Simulation summary

DFT (r2SCAN) gives Ag₁₀Al₂Sr (space group P4/nmm, #129) a K0 of 86 GPa.
r²SCAN+D4 predicts that BrCl₃Mo (space group C2/m, #12) has a K0 of 19 GPa.
DFT (r2SCAN) predicts that GeMgMn (space group P-62m, #189) has a K0 of 63 GPa.
DFT (r2SCAN) predicts that simple cubic arsenic (NSP calculation) has a K0 of 86 GPa. Experiment gives As (R-3m) a bulk modulus of 63.1 GPa (298 K).